Crystal & Symmetry & Case & Functional & Remark & Magnetization M [μ_B/atom] \\
\hline
intermetallic CoPtNi(112̄0) slab & No. 156 & 5.2-Å-thick slab & GGA-PBEsol & - & 0.98 \\
cerium tritelluride (CeTe₃) & No. 63 & - & LDA & doubtful & 0.17 \\